Calculated properties

Within r2SCAN meta-GGA, aluminum monoxycarbide [R-3m] ((10-10) in-plane biaxial strain of +2.25%, no out-of-plane cell relaxation) is found to have a theoretical minimum direct band gap of 0.925 eV.
Mg3HfTi2Zr3Pd3 [Cmm2] was studied in DFT (PBEsol) (remark: doubtful: it relaxed to a cell whose proportions differ from the given one's by over 8%), where its volume equals 19 Å3/atom.